First-principles data

crystal, space group, system, functional, largest persistent d-electron local moment in the paramagnet [μB], largest instantaneous d-shell magnetic moment [μB]
Mn₂PdAu₃, Cmmm, "neutral Au-on-Pd antisite defect, supercell of 36 atoms", PBEsol+DMFT, 3.973, 4.047